Simulation summary

Q: What does r²SCAN+U give for Li₂NiCoO₄ (No. 2)?
A: The lead of parallel spins over the best other order is -5 meV per magnetic atom.

Task: estimate the r²SCAN+U result for Mg₄NiO₅ (No. 40).
Answer: lead of parallel spins over the best other order -60 meV per magnetic atom

Task: estimate the r2SCAN result for γ′-NbCo₃.
Answer: lead of parallel spins over the best other order 24 meV per magnetic atom

Q: What does r²SCAN+U give for Co₈OsO₄(SO₄)₇ (No. 6) (remark: the magnetic order is undecided)?
A: The lead of parallel spins over the best other order is -4 meV per magnetic atom.